First-principles data

gas-phase reaction Pd(dmp)2 → Pd(dmp) + dmp, dmp: 3-dimethylaminopropyl; PBE0-D3(BJ); initial-state Pd-C bond length for the ligand that is lost 2.020 Å; initial-state Pd-N bond length for the ligand that is lost 2.272 Å; overall Wiberg-Mayer bond order between the leaving ligand and the rest of the complex 0.88; Σq_Bader over the atoms of the leaving ligand, reactant state -0.16 e; De to unrelaxed fragments 387 kJ mol⁻¹
gas-phase reaction Pd(CO)3 → Pd(CO)2 + CO; PBE0-D3(BJ); initial-state Pd-C bond length for the ligand that is lost 1.966 Å; overall Wiberg-Mayer bond order between the leaving ligand and the rest of the complex 0.64; relaxed force constant of the breaking bond 166 N/m; Σq_Bader over the atoms of the leaving ligand, reactant state -0.09 e; De to unrelaxed fragments 124 kJ mol⁻¹